Relaxed structures from a DFT study of interstitial H near the interface of ZrO2/SiO2 on Si(001)

They can include metastable forms and reference structures, such as a clean host or a free molecule. Learned potentials proposed many of the starting structures, and made any amorphous part.

A periodic cell (H5O130Si122Zr33, charge -1), relaxed in r2SCAN:
290
Lattice="10.8885 0 0 0 10.8885 0 1.0815 -0.3679 38.1182" pbc="T T T"
O 2.863 2.732 0.182
O 8.322 8.118 0.239
Si 4.043 3.857 0.302
Si 9.466 9.274 0.29
Si 1.599 1.733 0.431
Si 2.004 7.043 0.402
Si 4.106 9.385 0.443
Si 7.206 6.968 0.506
Si 7.517 1.802 0.574
Si 9.191 3.58 0.623
Si 2.831 0.053 1.636
Si 0.246 8.149 1.568
Si 8.485 0.026 1.735
Si 5.683 2.782 1.671
Si 3.036 5.461 1.744
Si 8.312 5.384 1.816
Si 5.639 8.191 1.763
Si 0.107 2.761 1.872
Si 4.278 1.379 2.997
Si 9.787 6.795 3.021
Si 1.534 9.532 3.023
Si 1.566 4.156 3.092
Si 7.037 9.574 3.067
Si 9.786 1.297 3.217
Si 6.932 4.104 3.181
Si 4.346 6.804 3.153
Si 5.632 0.027 4.408
Si 2.933 2.738 4.4
Si 2.916 8.19 4.412
Si 8.407 8.168 4.393
Si 8.353 2.708 4.466
Si 0.218 5.489 4.463
Si 0.259 10.838 4.518
Si 5.649 5.467 4.558
Si 1.61 1.373 5.815
Si 6.984 1.363 5.809
Si 4.254 4.081 5.829
Si 9.737 4.092 5.803
Si 1.571 6.845 5.809
Si 7.061 6.837 5.831
Si 4.288 9.544 5.791
Si 9.737 9.498 5.822
Si 8.364 -0.003 7.144
Si 2.953 0.018 7.189
Si 0.217 2.728 7.161
Si 5.639 2.73 7.167
Si 2.912 5.471 7.164
Si 8.395 5.45 7.192
Si 0.207 8.159 7.192
Si 5.664 8.191 7.167
Si 9.718 1.361 8.508
Si 1.563 4.115 8.525
Si 7.001 4.083 8.53
Si 4.296 6.809 8.524
Si 1.571 9.529 8.531
Si 7.029 9.547 8.537
Si 4.315 1.38 8.556
Si 9.746 6.808 8.57
Si 5.694 0.026 9.903
Si 11.057 -0.021 9.864
Si 8.349 2.707 9.886
Si 2.955 2.784 9.873
Si 5.65 5.446 9.896
Si 11.098 5.442 9.92
Si 2.951 8.18 9.89
Si 8.368 8.176 9.914
Si 1.561 1.38 11.113
Si 9.683 4.083 11.236
Si 4.353 9.537 11.234
Si 7.028 1.359 11.324
Si 4.318 4.105 11.311
Si 1.585 6.82 11.254
Si 6.99 6.814 11.263
Si 9.706 9.537 11.305
Si 2.965 0.085 12.443
Si 11.06 2.654 12.477
Si 2.965 5.516 12.644
Si 8.337 5.458 12.62
Si 11.11 8.172 12.619
Si 8.329 -0.039 12.737
Si 5.678 2.729 12.699
Si 5.679 8.183 12.669
Si 1.531 4.041 13.753
Si 1.666 9.607 13.79
Si 4.278 1.311 13.973
Si 9.782 1.324 13.975
Si 9.733 6.814 13.975
Si 7.01 4.119 14.08
Si 4.252 6.923 14.088
Si 7.001 9.481 14.197
Si 2.625 2.519 15.113
Si 10.94 5.183 15.118
Si 0.555 0.181 15.214
Si 8.725 2.964 15.245
Si 3.274 8.775 15.271
Si 5.093 10.401 15.285
Si 5.842 5.769 15.359
Si 8.243 7.846 15.507
O 1.566 1.391 15.644
O 9.846 4.083 15.714
O 7.059 6.764 15.803
H 0.849 5.813 16.192
O 3.055 3.328 16.451
O 8.18 2.189 16.573
O 11.202 10.251 16.613
H 5.371 -0.051 16.683
O 2.486 8.655 16.733
O 5.085 5.432 16.759
O 8.914 8.109 16.985
Si 1.285 9.369 17.597
O 6.484 3.599 17.895
Si 2.585 3.382 18.005
O 10.032 5.925 18.003
Si 7.853 2.746 18.066
O 1.064 3.987 18.104
Si 5.305 4.673 18.167
Si 9.781 7.512 18.242
O 11.221 8.251 18.269
O 9.226 3.493 18.538
O 2.667 1.899 18.611
O 3.824 4.213 18.673
Si 10.503 4.517 18.687
O 1.976 10.268 18.744
O 7.41 1.56 19.038
O 5.927 5.605 19.329
Si 2.079 0.765 19.597
O 8.987 7.742 19.656
O 0.578 1.272 19.96
O 6.635 10.118 20.013
O 10.738 4.787 20.248
Si 7.527 0.571 20.306
O 9.128 0.276 20.423
Si 6.376 5.234 20.849
O 2.962 0.593 20.926
Si 10.369 1.039 21.104
O 7.826 4.582 21.09
Si 9.19 8.02 21.257
Zr 5.958 8.861 21.381
O 5.297 4.186 21.488
O 6.356 6.697 21.555
O 10.39 8.972 21.554
O 7.108 1.207 21.715
O 3.26 5.772 21.724
O 10.002 2.432 21.909
Zr 9.721 4.486 21.874
O 4.11 8.251 21.912
O 9.32 6.623 22.123
O 7.859 8.625 22.069
O 2.884 3.165 22.23
O 1.528 7.682 22.208
Si 3.916 4.394 22.273
O 10.978 0.288 22.404
Si 3.002 7.194 22.44
O 5.306 10.351 22.639
Zr 3.222 1.059 22.869
O 11.296 4.802 23.198
Zr 0.67 9.237 23.166
Zr 7.557 6.655 23.397
O 2.555 9.973 23.367
Zr 6.568 0.887 23.626
O 4.94 2.014 23.656
O 1.608 1.81 23.798
O 3.862 4.647 23.917
O 6.435 5.044 23.947
Zr 10.427 1.567 24.044
O 8.837 4.869 23.979
O 8.405 2.031 24.089
O 3.313 7.231 24.109
O 5.862 7.65 24.107
Zr 1.888 3.825 24.235
Zr 4.404 9.239 24.235
O 11.424 7.835 24.728
Zr 10.405 6.007 24.809
O 10.649 10.635 24.827
O 8.707 7.443 24.857
O 6.256 10.146 24.95
Zr 7.478 3.636 25.123
Zr 5.002 5.983 25.127
O 3.753 0.314 25.174
O 11.007 3.117 25.332
O 1.372 5.483 25.537
O 6.584 1.69 25.67
O 2.729 3.032 25.983
Zr 4.583 2.182 26.073
O 5.54 4.085 26.131
Zr 2.08 7.327 26.099
O 3.704 8.717 26.131
O 6.677 6.282 26.443
O 8.621 9.738 26.578
O 3.69 6.048 26.663
O 9.799 6.019 26.706
Zr 8.279 7.57 26.881
Zr 10.501 10.452 26.885
Zr 6.806 10.614 26.858
O 1.501 0.815 27.016
O 8.009 3.761 27.006
O 1.236 9.139 26.98
Zr 3.028 10.433 27.016
O 9.951 1.504 27.094
Zr 0.972 2.769 27.233
O 4.79 0.624 27.525
O 6.536 8.788 27.711
Zr 6.435 4.824 28.002
O 1.73 6.89 28.164
O 9.902 7.961 28.19
O 7.392 1.013 28.331
O 10.416 3.94 28.323
O 2.334 3.834 28.403
Zr 8.89 2.488 28.498
Zr 3.259 5.646 28.695
O 7.998 6.098 28.66
Zr 9.944 5.879 28.896
O 5.156 6.456 28.967
O 2.772 9.615 29.002
O 10.604 10.398 29.024
Zr 11.66 8.561 29.136
Zr 5.634 1.75 29.275
O 4.757 3.945 29.376
O 0.942 1.933 29.512
O 7.272 3.412 29.518
Zr 5.81 8.327 29.567
O 5.414 10.422 29.865
O 3.71 1.45 29.966
H 5.053 4.285 30.238
Zr 2.428 3.015 30.3
O 11.003 7.014 30.313
O 9.273 1.9 30.44
O 2.679 5.262 30.558
O 7.428 8.169 30.587
Zr 3.57 10.32 30.665
Zr 10.915 0.552 30.751
O 9.568 4.645 30.919
O 4.411 8.43 31.095
O 0.965 9.408 31.058
O 5.888 2.5 31.444
Zr 7.921 3.234 31.542
O 1.98 0.892 31.788
O 1.087 3.647 31.859
Si 10.611 4.482 32.132
O 3.601 3.477 32.153
O 7.07 4.966 32.224
Si 7.727 8.418 32.151
Zr 11.178 7.908 32.326
O 9.903 0.099 32.463
O 2.403 7.251 32.52
O 9.181 7.873 32.471
O 7.472 9.974 32.502
Si 4.868 2.642 32.688
Zr 2.512 5.204 32.658
O 7.854 1.731 32.841
O 11.24 5.818 32.784
O 3.247 9.882 32.907
O 6.525 7.612 32.986
Si 8.432 0.258 33.109
O 4.25 1.205 33.128
Si 2.765 0.517 33.172
O 4.75 5.958 33.167
Zr 4.092 7.991 33.181
O 9.8 3.606 33.275
Si 6.398 5.953 33.281
O 5.442 3.362 34.047
O 11.212 8.748 34.154
O 1.933 0.799 34.501
O 2.415 5.216 34.641
O 8.283 0.079 34.74
O 7.226 5.821 34.689
Si 10.007 3.454 34.919
O 3.436 7.621 35.061
O 11.524 2.895 35.296
O 8.813 2.528 35.468
O 3.496 2.557 35.55
O 9.669 4.924 35.5
O 9.269 7.478 35.465
Si 1.969 1.962 35.635
Si 5.123 2.816 35.559
Si 10.763 8.159 35.572
Si 7.829 1.262 35.74
O 6.216 1.594 35.706
Si 8.508 6.062 35.663
Si 2.442 6.467 35.657
O 11.833 7.013 35.972
O 5.447 3.808 36.824
O 10.799 9.243 36.822
O 1.879 1.261 37.103
O 2.863 5.878 37.124
O 8.156 0.792 37.249
O 7.872 5.997 37.166
H 10.769 3.645 37.421
H 5.836 9.588 37.35
O 4.104 7.882 38.097

A periodic cell (H5O130Si122Zr33, charge -1), relaxed in r2SCAN:
290
Lattice="10.8885 0 0 0 10.8885 0 1.0815 -0.3679 38.1182" pbc="T T T"
O 2.853 2.74 0.164
O 8.321 8.114 0.22
Si 4.028 3.87 0.311
Si 9.448 9.286 0.299
Si 2.001 7.07 0.437
Si 1.595 1.739 0.452
Si 7.203 6.974 0.528
Si 4.109 9.396 0.462
Si 7.509 1.812 0.592
Si 9.184 3.586 0.638
Si 0.237 8.17 1.583
Si 8.475 0.033 1.748
Si 2.83 0.063 1.651
Si 5.673 2.795 1.677
Si 8.311 5.391 1.831
Si 3.03 5.471 1.759
Si 5.639 8.198 1.779
Si 0.105 2.77 1.886
Si 4.277 1.39 3.009
Si 9.786 6.804 3.033
Si 1.532 9.544 3.039
Si 1.563 4.163 3.108
Si 7.036 9.579 3.085
Si 9.785 1.301 3.228
Si 6.927 4.11 3.192
Si 4.347 6.81 3.168
Si 5.632 0.035 4.416
Si 2.933 2.746 4.41
Si 2.915 8.197 4.419
Si 8.408 8.173 4.404
Si 0.259 -0.043 4.529
Si 8.35 2.712 4.468
Si 0.217 5.498 4.473
Si 5.649 5.473 4.569
Si 1.613 1.379 5.824
Si 6.988 1.368 5.816
Si 4.257 4.085 5.839
Si 9.736 4.095 5.807
Si 1.574 6.85 5.817
Si 7.064 6.842 5.841
Si 4.289 9.548 5.797
Si 9.742 9.501 5.832
Si 8.367 0 7.144
Si 2.957 0.022 7.192
Si 0.219 2.734 7.162
Si 5.644 2.732 7.17
Si 2.915 5.475 7.166
Si 8.399 5.453 7.194
Si 0.212 8.161 7.196
Si 5.667 8.196 7.168
Si 9.724 1.363 8.507
Si 1.568 4.117 8.526
Si 7.008 4.084 8.531
Si 4.301 6.812 8.524
Si 1.579 9.53 8.533
Si 7.035 9.548 8.538
Si 4.323 1.381 8.558
Si 9.752 6.808 8.572
Si 5.701 0.025 9.902
Si 11.064 -0.019 9.858
Si 8.357 2.707 9.881
Si 2.963 2.786 9.867
Si 5.656 5.447 9.891
Si 11.105 5.443 9.919
Si 2.96 8.18 9.887
Si 8.375 8.177 9.909
Si 1.573 1.378 11.105
Si 9.694 4.079 11.232
Si 4.363 9.532 11.234
Si 7.038 1.359 11.32
Si 4.328 4.105 11.306
Si 1.597 6.82 11.251
Si 6.999 6.813 11.257
Si 9.716 9.536 11.298
Si 2.974 0.081 12.436
Si 11.075 2.651 12.467
Si 2.977 5.515 12.64
Si 8.346 5.453 12.609
Si 11.122 8.173 12.611
Si 8.342 -0.04 12.728
Si 5.689 2.729 12.691
Si 5.691 8.178 12.667
Si 1.547 4.035 13.745
Si 1.679 9.603 13.79
Si 4.291 1.307 13.961
Si 9.802 1.317 13.964
Si 9.746 6.806 13.958
Si 7.022 4.116 14.074
Si 4.265 6.917 14.09
Si 7.018 9.477 14.188
Si 2.643 2.513 15.104
Si 10.954 5.178 15.104
Si 0.572 0.178 15.215
Si 8.745 2.959 15.223
Si 3.294 8.775 15.266
Si 5.111 10.399 15.273
Si 5.858 5.763 15.362
Si 8.261 7.838 15.488
O 1.58 1.391 15.642
O 9.861 4.078 15.707
O 7.074 6.764 15.8
H 0.863 5.809 16.178
O 3.084 3.313 16.446
O 8.206 2.174 16.551
O 11.227 10.255 16.624
H 5.386 -0.05 16.672
O 2.516 8.663 16.736
O 5.122 5.426 16.776
O 8.947 8.088 16.965
Si 1.311 9.367 17.6
O 6.498 3.557 17.888
Si 7.875 2.715 18.043
Si 2.611 3.355 17.998
O 10.065 5.897 17.994
O 1.086 3.954 18.099
Si 5.33 4.64 18.169
Si 9.815 7.487 18.212
O 11.251 8.232 18.255
O 9.239 3.47 18.535
O 2.698 1.874 18.607
O 3.845 4.192 18.674
Si 10.525 4.485 18.673
O 1.991 10.251 18.767
O 7.439 1.514 19.003
O 5.966 5.541 19.352
Si 2.119 0.753 19.615
O 9.014 7.703 19.629
O 0.62 1.274 19.981
O 6.693 10.059 19.975
O 10.761 4.752 20.238
Si 7.577 0.518 20.259
O 9.18 0.241 20.372
Si 6.403 5.175 20.875
O 2.984 0.59 20.951
Si 10.393 1.014 21.093
O 7.861 4.559 21.159
Si 9.245 7.989 21.218
Zr 5.999 8.796 21.328
O 5.315 4.133 21.51
O 10.453 8.937 21.497
O 6.372 6.653 21.561
O 7.181 1.149 21.679
O 3.305 5.72 21.793
O 10.019 2.401 21.911
Zr 9.791 4.461 21.887
O 4.133 8.217 21.946
O 7.907 8.579 22.035
O 9.388 6.607 22.111
O 2.858 3.138 22.234
O 1.544 7.62 22.233
Si 3.933 4.319 22.304
O 10.947 0.243 22.412
Si 3.025 7.154 22.456
O 5.426 10.25 22.605
Zr 3.194 1.09 22.93
Zr 0.685 9.205 23.145
O 11.335 4.791 23.235
Zr 7.633 6.641 23.359
O 2.555 9.929 23.353
O 5.056 1.979 23.532
Zr 6.651 0.828 23.579
O 1.512 1.796 23.828
O 6.496 5.029 23.913
Zr 10.405 1.524 24.04
O 3.936 4.518 23.974
O 8.879 4.875 24.002
O 8.409 2.031 24.065
O 3.35 7.187 24.127
O 5.91 7.627 24.077
Zr 4.428 9.206 24.165
Zr 1.898 3.748 24.319
O 11.458 7.825 24.744
Zr 10.453 5.985 24.835
O 10.604 10.591 24.845
O 8.737 7.459 24.857
Zr 5.073 5.969 25.047
O 6.207 10.133 24.965
O 3.71 0.374 25.064
Zr 7.513 3.615 25.119
O 10.944 3.111 25.394
O 6.577 1.68 25.622
Zr 4.475 2.308 25.621
O 1.395 5.497 25.616
O 5.62 4.084 26.088
Zr 2.123 7.373 26.084
O 3.711 8.803 26.103
O 2.656 3.094 26.189
O 6.685 6.335 26.442
O 3.781 6.068 26.605
O 8.555 9.788 26.631
O 9.767 6.01 26.724
Zr 6.715 -0.192 26.829
Zr 8.283 7.624 26.858
Zr 10.48 10.418 26.896
O 1.424 0.815 27.001
O 7.99 3.765 27.04
O 1.259 9.147 26.986
Zr 3.039 10.552 26.956
O 9.887 1.469 27.168
Zr 0.878 2.768 27.273
O 4.712 0.883 27.438
O 6.451 8.844 27.695
Zr 6.476 4.922 27.978
O 9.972 7.976 28.141
O 1.894 6.894 28.18
O 7.235 1.122 28.343
O 10.328 3.933 28.378
Zr 8.834 2.487 28.531
Zr 3.343 5.474 28.461
O 4.82 3.708 28.584
O 2.077 3.911 28.65
O 7.989 6.21 28.678
Zr 9.921 5.898 28.881
O 5.164 6.396 28.99
O 2.782 9.688 28.97
O 10.58 10.346 29.043
Zr 0.839 8.539 29.111
Zr 5.536 1.878 29.27
O 7.224 3.467 29.547
Zr 5.744 8.341 29.513
O 0.866 1.861 29.555
O 5.362 10.483 29.834
O 3.671 1.484 30.026
O 11.054 6.973 30.291
Zr 2.305 2.909 30.397
O 9.21 1.898 30.465
O 3.236 5.243 30.618
O 7.338 8.211 30.566
Zr 3.541 10.334 30.661
Zr 10.823 0.482 30.761
H 4.178 5.321 30.837
O 9.453 4.714 30.954
O 4.379 8.459 31.089
O 0.967 9.401 31.053
O 5.753 2.554 31.41
Zr 7.845 3.254 31.545
O 1.036 3.9 31.731
O 1.887 0.936 31.824
Si 7.644 8.429 32.131
Si 10.507 4.589 32.151
O 3.417 3.396 32.313
O 7.014 4.961 32.27
Zr 11.116 7.942 32.329
O 9.118 7.904 32.407
O 9.796 0.049 32.461
O 2.362 7.222 32.486
O 7.359 9.97 32.517
Si 4.777 2.621 32.71
O 7.751 1.722 32.81
Zr 2.435 5.217 32.766
O 11.137 5.882 32.885
O 3.14 9.862 32.895
O 6.459 7.603 32.975
Si 8.329 0.252 33.111
O 4.223 1.136 33.094
Si 2.706 0.507 33.183
O 4.689 5.948 33.179
Zr 4.045 8.003 33.163
O 9.811 3.586 33.261
Si 6.341 5.952 33.315
O 5.403 3.331 34.045
O 11.161 8.755 34.151
O 1.903 0.788 34.525
O 8.21 0.082 34.738
O 2.373 5.225 34.696
O 7.168 5.844 34.718
Si 9.983 3.45 34.919
O 3.388 7.636 35.038
O 11.504 2.897 35.289
O 8.783 2.518 35.436
O 3.465 2.555 35.541
O 9.622 4.923 35.476
O 9.229 7.481 35.451
Si 5.092 2.818 35.578
Si 10.714 8.174 35.581
O 6.185 1.599 35.73
Si 1.942 1.956 35.658
Si 8.47 6.066 35.681
Si 2.408 6.506 35.699
Si 7.796 1.264 35.759
O 11.791 7.03 35.971
O 5.417 3.828 36.82
O 10.763 9.261 36.818
O 1.86 1.263 37.121
O 2.84 5.917 37.146
O 7.859 5.994 37.185
O 8.156 0.804 37.256
H 10.746 3.645 37.426
H 5.838 9.598 37.367
O 4.106 7.894 38.099

A periodic cell (H5O130Si122Zr33, charge +1), relaxed in HSE06:
290
Lattice="10.8885 0 0 0 10.8885 0 1.0815 -0.3679 38.1182" pbc="T T T"
O 2.852 2.713 0.154
O 8.324 8.092 0.217
Si 4.024 3.84 0.312
Si 9.45 9.261 0.305
Si 1.598 1.712 0.446
Si 2.003 7.057 0.437
Si 7.207 6.955 0.527
Si 4.104 9.381 0.46
Si 7.507 1.793 0.599
Si 9.175 3.564 0.644
Si 0.236 8.15 1.586
Si 2.83 0.044 1.654
Si 8.471 0.01 1.746
Si 5.668 2.772 1.68
Si 3.028 5.45 1.751
Si 8.31 5.375 1.833
Si 5.636 8.18 1.77
Si 0.104 2.75 1.874
Si 4.271 1.373 3.01
Si 9.784 6.787 3.032
Si 1.529 9.529 3.037
Si 1.558 4.146 3.098
Si 7.03 9.56 3.078
Si 9.783 1.284 3.217
Si 6.923 4.093 3.186
Si 4.346 6.79 3.158
Si 5.629 0.019 4.412
Si 2.928 2.733 4.406
Si 2.915 8.18 4.412
Si 8.403 8.159 4.4
Si 8.35 2.697 4.462
Si 0.216 5.481 4.468
Si 0.255 10.833 4.526
Si 5.647 5.457 4.566
Si 1.607 1.368 5.817
Si 6.983 1.355 5.807
Si 4.251 4.074 5.832
Si 9.733 4.084 5.799
Si 1.571 6.838 5.809
Si 7.059 6.829 5.834
Si 4.285 9.536 5.79
Si 9.735 9.492 5.825
Si 8.364 -0.007 7.14
Si 2.953 0.013 7.185
Si 0.215 2.725 7.158
Si 5.639 2.723 7.163
Si 8.396 5.443 7.189
Si 2.913 5.467 7.162
Si 0.209 8.153 7.189
Si 5.664 8.186 7.164
Si 9.719 1.357 8.501
Si 1.564 4.111 8.517
Si 7.001 4.077 8.522
Si 4.296 6.806 8.518
Si 1.573 9.524 8.524
Si 7.03 9.542 8.53
Si 4.317 1.374 8.55
Si 9.748 6.802 8.563
Si 5.698 0.021 9.895
Si 11.06 -0.024 9.852
Si 8.351 2.705 9.877
Si 2.958 2.782 9.861
Si 5.652 5.442 9.884
Si 11.104 5.441 9.911
Si 2.955 8.179 9.883
Si 8.372 8.174 9.902
Si 1.565 1.377 11.096
Si 9.688 4.083 11.22
Si 1.591 6.82 11.244
Si 6.992 6.813 11.245
Si 4.359 9.532 11.226
Si 7.031 1.357 11.312
Si 4.321 4.104 11.296
Si 9.711 9.536 11.29
Si 2.973 0.087 12.424
Si 11.065 2.654 12.455
Si 2.974 5.517 12.63
Si 8.345 5.463 12.597
Si 11.115 8.175 12.601
Si 8.336 -0.04 12.719
Si 5.682 2.73 12.68
Si 5.687 8.177 12.658
Si 1.534 4.042 13.729
Si 1.677 9.608 13.768
Si 4.284 1.314 13.953
Si 9.789 1.325 13.953
Si 7.021 4.122 14.049
Si 9.735 6.819 13.955
Si 4.264 6.915 14.08
Si 7.01 9.479 14.176
Si 2.628 2.521 15.087
Si 10.938 5.181 15.086
Si 0.57 0.191 15.18
Si 8.733 2.972 15.212
Si 3.292 8.777 15.237
Si 5.869 5.766 15.342
Si 5.103 10.4 15.252
Si 8.249 7.851 15.491
O 1.573 1.397 15.628
O 9.845 4.088 15.698
O 7.071 6.77 15.798
H 0.83 5.803 16.178
O 3.049 3.338 16.432
O 8.184 2.21 16.555
O 11.216 10.261 16.587
H 5.377 -0.062 16.655
O 2.512 8.671 16.713
O 5.155 5.393 16.762
O 8.916 8.107 16.987
Si 1.303 9.378 17.549
Si 7.883 2.731 18.049
Si 2.592 3.404 17.976
O 6.479 3.529 17.981
O 10.049 5.947 18.048
O 1.079 4.014 18.122
Si 5.327 4.643 18.166
Si 9.806 7.538 18.223
O 11.244 8.271 18.25
O 9.232 3.512 18.538
O 2.655 1.926 18.603
O 3.833 4.217 18.664
Si 10.512 4.524 18.674
O 1.973 10.277 18.723
O 7.534 1.517 19.036
O 5.947 5.564 19.354
Si 2.057 0.778 19.54
O 9.055 7.788 19.677
O 11.443 1.27 19.943
O 6.672 10.127 20.062
Si 7.55 0.591 20.337
O 10.722 4.748 20.261
O 9.127 0.272 20.603
O 2.93 0.617 20.895
Si 6.366 5.204 20.871
Si 10.418 1.05 21.141
O 7.819 4.586 21.195
Si 9.217 8.023 21.27
Zr 5.984 8.818 21.341
O 5.268 4.174 21.513
O 6.337 6.675 21.574
O 7.049 1.267 21.714
O 10.356 9.005 21.695
O 3.245 5.789 21.758
Zr 9.736 4.493 21.87
O 10.054 2.431 21.981
O 4.139 8.265 21.986
O 9.359 6.618 22.132
O 7.852 8.567 22.072
O 2.825 3.18 22.232
O 1.546 7.722 22.25
Si 3.874 4.389 22.263
O 11.135 0.334 22.418
Si 3.013 7.213 22.464
O 5.418 10.277 22.656
Zr 3.105 1.073 22.798
Zr 0.699 9.264 23.207
O 11.29 4.813 23.257
Zr 7.594 6.647 23.367
O 2.603 9.996 23.379
Zr 6.568 0.882 23.598
O 4.85 1.932 23.673
O 1.626 1.862 23.883
O 3.851 4.606 23.924
O 6.475 5.034 23.91
Zr 10.447 1.583 24.047
O 8.857 4.892 24.021
O 8.416 2.01 24.106
O 3.338 7.227 24.135
O 5.892 7.627 24.128
Zr 4.445 9.223 24.212
Zr 1.857 3.867 24.287
O 10.638 -0.23 24.842
Zr 10.409 6.043 24.833
O 11.455 7.862 24.774
O 8.715 7.448 24.872
Zr 5.056 5.949 25.049
O 6.222 10.173 24.989
Zr 7.513 3.634 25.121
O 3.702 0.339 25.241
O 10.999 3.1 25.39
O 6.558 1.701 25.623
O 1.37 5.517 25.581
Zr 4.527 2.196 25.834
O 5.596 4.035 26.025
O 2.715 3.087 26.087
Zr 2.127 7.365 26.093
O 3.705 8.778 26.134
O 6.693 6.28 26.439
O 3.758 6.034 26.588
O 8.614 9.763 26.638
O 9.767 6.004 26.712
Zr 6.812 -0.245 26.857
Zr 8.299 7.577 26.881
Zr 10.526 10.447 26.907
O 1.477 0.805 27.028
O 7.984 3.744 27.032
O 1.272 9.139 27.012
Zr 3.03 10.473 27.05
O 9.944 1.48 27.18
Zr 0.922 2.745 27.278
O 4.72 0.89 27.485
O 6.495 8.827 27.694
Zr 6.498 4.897 27.976
O 1.928 6.887 28.172
O 9.968 7.912 28.174
O 7.26 1.125 28.309
O 10.366 3.919 28.346
Zr 8.868 2.486 28.544
O 4.89 3.633 28.524
Zr 3.35 5.47 28.461
O 2.155 3.848 28.604
O 7.997 6.174 28.666
Zr 9.93 5.867 28.904
O 5.174 6.361 28.96
O 2.775 9.673 29.039
O 10.601 10.322 29.012
Zr 11.706 8.505 29.136
Zr 5.595 1.871 29.326
Zr 5.768 8.305 29.528
O 0.892 1.842 29.552
O 7.263 3.443 29.554
O 5.405 10.453 29.807
O 3.725 1.474 30.036
O 11.087 6.908 30.266
O 9.235 1.868 30.434
Zr 2.327 2.869 30.396
O 3.265 5.173 30.587
O 7.348 8.176 30.563
Zr 3.621 10.327 30.685
Zr 10.842 0.448 30.759
H 4.198 5.238 30.832
O 9.49 4.675 30.935
O 4.426 8.447 31.071
O 11.761 9.352 31.052
O 5.781 2.543 31.408
Zr 7.88 3.24 31.567
O 1.07 3.865 31.713
O 1.909 0.882 31.788
Si 10.543 4.548 32.137
Si 7.67 8.395 32.13
O 3.436 3.365 32.294
O 7.042 4.93 32.272
O 9.82 0.061 32.442
O 9.142 7.857 32.377
Zr 11.126 7.895 32.36
O 2.396 7.183 32.461
O 7.406 9.939 32.498
Si 4.79 2.59 32.706
O 7.77 1.692 32.771
Zr 2.463 5.186 32.767
O 11.176 5.84 32.861
O 3.163 9.826 32.856
O 4.236 1.091 33.031
O 6.483 7.574 32.965
Si 8.355 0.232 33.104
Si 2.719 0.468 33.164
O 9.83 3.558 33.238
O 4.716 5.926 33.155
Zr 4.058 7.959 33.167
Si 6.368 5.926 33.316
O 5.406 3.289 34.038
O 11.155 8.724 34.143
O 1.919 0.757 34.497
O 8.223 0.064 34.721
O 2.4 5.215 34.675
O 7.184 5.822 34.714
Si 10.001 3.416 34.911
O 3.409 7.611 35.01
O 11.521 2.86 35.266
O 8.797 2.484 35.398
O 9.248 7.443 35.439
O 3.478 2.506 35.512
O 9.631 4.888 35.451
Si 1.955 1.915 35.649
Si 5.101 2.777 35.581
Si 10.721 8.148 35.588
O 6.201 1.567 35.707
Si 8.486 6.034 35.685
Si 2.428 6.487 35.694
Si 7.811 1.239 35.755
O 11.815 7.012 35.937
O 5.419 3.785 36.816
O 10.774 9.226 36.818
O 1.875 1.224 37.104
O 2.855 5.91 37.135
O 8.17 0.8 37.248
O 7.879 5.965 37.18
H 10.713 3.608 37.417
H 5.828 9.583 37.362
O 4.096 7.886 38.098
